Task: estimate the GGA-PBEsol result for the band of the antisymmetric Si-O stretch of O bonded to two Si (one mode per cell) at the reacting site after the step O-H* + SiMe2(NMe2)2 → O-SiMe2(NMe2)* + HNMe2 on α-cristobalite SiO2(101) with 4.9 single silanols per nm² (1.6 nm² cell) (remark: such values missed their lab check in r2SCAN+rVV10; the product may have lower forms).
Answer: vibrational frequency in the harmonic approximation 1082 1/cm

Task: estimate the r2SCAN+rVV10 result for the band of the C-H stretch of CH2 bonded to C and N (the higher in wavenumber of 2 such; 2 modes per cell) at the reacting site after the step Si-H* + Hf(NEtMe)4 → Si-Hf(NEtMe)3* + HNEtMe on H-terminated Si(100)-(2×1) (one H per dimer atom) (supercell cross-section 1.2 nm²) (remark: the product may have lower forms).
Answer: intensity-weighted mean harmonic frequency 3038 1/cm, anharmonic frequency (Morse estimate) 2901 1/cm and harmonic vibrational frequency upon H-to-D isotopic substitution 2246 1/cm